Computed values

chalcopyrite AgAlS2 was studied in MACE-MPA-0 (machine-learned potential), where its elastic constant C44 equals 25.40 GPa, its Poisson's ratio (Hill average) equals 0.360, its longitudinal speed of sound in a polycrystal equals 4.686 km/s, its transverse speed of sound in a polycrystal equals 2.189 km/s and its elastic Debye temperature equals 262.8 K.